r²SCAN gives TiN2 [Pnnm] (on the lattice of RuN2) an average nearest-neighbor distance of 1.603 Å and an average of the 6 shortest interatomic distances from the Ti site of 2.068 Å.
r²SCAN gives chalcopyrite cadmium germanium diarsenide (-3.6% biaxial strain in the (100) plane, other dimensions held) an average nearest-neighbor distance of 2.438 Å, a minimum first-shell distance around Cd of 2.587 Å and a largest Cd–ligand distance in the first coordination shell of 2.587 Å.
PBEsol predicts that Y2CoNi3Si4 [P-4m2] (+1.5% biaxial strain in the (100) plane, other dimensions held) has an average nearest-neighbor distance of 2.446 Å, a minimum first-shell distance around Y of 3.002 Å and a largest Y–ligand distance in the first coordination shell of 3.134 Å.
r²SCAN predicts that delta-TaNi3 (-1.5% biaxial strain in the (001) plane, other dimensions held) has an average nearest-neighbor distance of 2.481 Å, a minimum first-shell distance around Ta of 2.498 Å and a largest Ta–ligand distance in the first coordination shell of 2.603 Å.
HSE06 predicts that ScGa2N3 [Amm2] (on the lattice of ScAl2N3) has an average nearest-neighbor distance of 1.965 Å and an average of the 5 shortest interatomic distances from the Ga site of 2.039 Å.
r²SCAN predicts that BaHfAs2O8 [P-3m1] (on the lattice of BaHfV2O8) has an average nearest-neighbor distance of 1.820 Å and an average of the 4 shortest interatomic distances from the As site of 1.696 Å.
r²SCAN predicts that Al4N2PAs [R3m] (+3.6% biaxial strain in the (11-20) plane, other dimensions held) has an average nearest-neighbor distance of 2.070 Å, a minimum first-shell distance around N of 1.926 Å and a largest N–ligand distance in the first coordination shell of 2.214 Å.
PBEsol gives Fe2CoNi5 [Pmmm] (+2.4% uniaxial strain along [001], other dimensions held) an average nearest-neighbor distance of 2.470 Å, a minimum first-shell distance around Co of 2.467 Å and a largest Co–ligand distance in the first coordination shell of 2.497 Å.
r²SCAN gives Mg2SnSe4 [Fd-3m] (+1.6% biaxial strain in the (001) plane, other dimensions held) an average nearest-neighbor distance of 2.629 Å, a minimum first-shell distance around Se of 2.594 Å and a largest Se–ligand distance in the first coordination shell of 2.736 Å.
HSE06+D3 gives AlSCl [R3m] (+1.6% uniaxial strain along [11-20], other dimensions held) an average nearest-neighbor distance of 2.152 Å, a minimum first-shell distance around Al of 2.077 Å and a largest Al–ligand distance in the first coordination shell of 2.312 Å.
PBEsol gives La3PbB [Pm-3m] (on the lattice of Tm3PbB) an average nearest-neighbor distance of 2.678 Å and an average of the 2 shortest interatomic distances from the La site of 2.474 Å.
rev-vdW-DF2 predicts that MoTaS4 [P-6m2] (on the lattice of MoReS4) has an average nearest-neighbor distance of 2.426 Å and an average of the 6 shortest interatomic distances from the Ta site of 2.444 Å.